Simulation summary

| formula | symmetry | system | theory | remark | result |
|---|---|---|---|---|---|
| (1 0 1) Ba5MgSr4 surface | P4/mmm | t_film = 8.6 Å | BEEF-vdW | - | near-Fermi-level density of states (DOS, window half-width ≈ 0.2 eV) 1.578 states/eV per atom |
| Ir3Mo | P6_3/mmc | cobalt replacing iridium, sublattice concentration 1/18 | r2SCAN+rVV10 | - | near-Fermi-level density of states (DOS, window half-width ≈ 0.4 eV) 0.634 states/eV per atom |
| Ba3W2O9 | R-3c | Mg substituting for W, 1 in 4 | AM05 | doubtful: it includes the strain energy of another functional's geometry | substitutional energy 9.22 eV |
| FGaS | Pnnm | phosphorus replacing sulfur, sublattice concentration 1/8 | vdW-DF2 | - | cell spin magnetic moment 1 μ_B; maximum local spin moment 0.729 μ_B |
| (10-10) MgYZn surface | P-62m | t_film = 19.3 Å | r²SCAN | - | surface formation energy 1.33 J/m² |
| Cu2Nb | P6/mmm | - | HISS | - | near-Fermi-level density of states (DOS, window half-width ≈ 0.2 eV) 0.191 states/eV per atom; mean magnitude of the group velocity on the Fermi surface 7.032 10⁵ m/s |
| In2PdPt2Ti3Zn | Amm2 | - | GGA-PBEsol | - | near-Fermi-level density of states (DOS, window half-width ≈ 0.4 eV) 0.655 states/eV per atom |
| AgAu4Ca2Ga3 | P-4m2 | aluminum replacing gallium (8-fold site), 8.33% Al doping | N12 | - | near-Fermi-level density of states (DOS, window half-width ≈ 0.4 eV) 0.424 states/eV per atom |
| Pt3S4SeTe | - | neutral antisite tellurium on the selenium sublattice in a sheet, calculated in a cell of 36 atoms | rev-vdW-DF2 | doubtful | electron affinity (EA) 3.91 eV |
| CaYO4 | Cm | P substituting for O (site 2 of 4), 25% P | OFR2 | - | near-Fermi-level density of states (DOS, window half-width ≈ 0.4 eV) 0.303 states/eV per atom |
| GaMn2Rh | F-43m | tin replacing gallium, sublattice concentration 1/8 | r²SCAN | not the ground state | near-Fermi-level density of states (DOS, window half-width ≈ 0.4 eV) 0.304 states/eV per atom; spin polarization P close to the Fermi level 31.65 %; cell spin magnetic moment 65.03 μ_B; maximum local spin moment 4.016 μ_B |
| (1 0 0) CaN2Ti surface | Pmmn | t_film = 3.6 Å | DFT-LDA | - | ionisation energy 3.77 eV |
| (1 0 0) Ag3Pt surface | I4/mmm | t_film = 6.1 Å | vdW-DF3-opt1 | - | near-Fermi-level density of states (DOS, window half-width ≈ 0.2 eV) 0.326 states/eV per atom |
| Ag9Ga2Sn | P4/mmm | - | OFR2 | doubtful | near-Fermi-level density of states (DOS, window half-width ≈ 0.4 eV) 0.342 states/eV per atom |
| skutterudite As3Ir | - | rhodium replacing iridium, sublattice concentration 1/8 | PET-OMat-S (machine-learned potential) | - | substitutional energy -0.13 eV |
| Ca2MgRh2 | P4/mbm | - | r²SCAN | - | lattice parameter a 6.992 angstrom; c-axis length 4.345 angstrom; mass per unit volume 4.851 g/cm^3; average nearest-neighbour interatomic distance 2.761 angstrom; shortest nearest-neighbor distance 2.605 angstrom |